Simulation summary

hafnium nitride (HfN) (space group Fm-3m, cubic), [110] tensile deformation with full transverse and shear relaxation by RPBE (remark: not checked against measurements; in r2SCAN an instability sets in before the peak) → nominal tensile strain at the stress maximum 30 %
tungsten (W) (space group Pm-3n, cubic), A15-type, [100] tensile loading, transverse and shear stresses relaxed by RPBE (remark: not checked against measurements; in r2SCAN an instability sets in before the peak) → nominal tensile strain at the stress maximum 30 %
SiC (space group F-43m), in tension along [211], other stresses relaxed by RPBE (remark: not checked against measurements) → nominal tensile strain at the stress maximum 16.6 %
Ni (space group Fm-3m), in tension along [100], other stresses relaxed by DFT-r2SCAN (remark: not checked against measurements; in PBEsol an instability sets in before the peak) → nominal tensile strain at the stress maximum 32.5 %
PdSi (space group Pnma), MnP-type structure, axes b < a < c, in tension along [001], other stresses relaxed by RPBE (remark: not checked against measurements) → nominal tensile strain at the stress maximum 15 %
zinc telluride (ZnTe) (space group F-43m, cubic), [110] tensile deformation with full transverse and shear relaxation by RPBE (remark: not checked against measurements) → nominal tensile strain at the stress maximum 25 %
zirconium nitride (ZrN) (space group Fm-3m, cubic), [111] tensile deformation with full transverse and shear relaxation by DFT-PBEsol (remark: not checked against measurements; in r2SCAN an instability sets in before the peak) → nominal tensile strain at the stress maximum 42.5 %
tin dioxide (SnO2) (space group P42/mnm, tetragonal), rutile-type, [001] uniaxial tension, all other stress components relaxed by DFT-PBEsol (remark: not checked against measurements; in r2SCAN an instability sets in before the peak) → nominal tensile strain at the stress maximum 30 %
zirconium trialuminide (ZrAl3) (space group I4/mmm, tetragonal), D0₂₃ structure, uniaxial tension along [100], all other stresses relaxed by DFT-r2SCAN (remark: not checked against measurements; in r2SCAN an instability sets in before the peak) → nominal tensile strain at the stress maximum 20 %
germanium (Ge) (space group P63/mmc, hexagonal), hexagonal-diamond structure, in tension along [0001], other stresses relaxed by DFT-r2SCAN (remark: not checked against measurements) → nominal tensile strain at the stress maximum 17.5 %